Calculated properties

SnHfSrBaO6 (F-43m, No. 216)
functional: DFT-r2SCAN
modulus of elasticity in shear: 103 GPa
Young modulus: 257 GPa

Ga5Ag7 (C2/m, No. 12)
functional: r2SCAN+rVV10
modulus of elasticity in shear: 17 GPa
Young modulus: 49 GPa

Bi3Sb (R3m, No. 160)
functional: DFT-r2SCAN
modulus of elasticity in shear: 15 GPa
Young modulus: 38 GPa

Y2AsS (R-3m)
functional: r2SCAN+rVV10
modulus of elasticity in shear: 60 GPa
Young modulus: 148 GPa

CuPtNb6 (Pm-3, No. 200)
functional: DFT-PBEsol
modulus of elasticity in shear: 85 GPa
Young modulus: 225 GPa

Ba5Ge2N6 (P212121, No. 19)
functional: DFT-r2SCAN
modulus of elasticity in shear: 23 GPa
Young modulus: 62 GPa

Ir5FeMg2B2 (P4/mbm, No. 127)
functional: DFT-r2SCAN
modulus of elasticity in shear: 122 GPa
Young modulus: 313 GPa

orthorhombic ZnGeN2 (Pna21)
functional: DFT-r2SCAN
modulus of elasticity in shear: 104 GPa
Young modulus: 262 GPa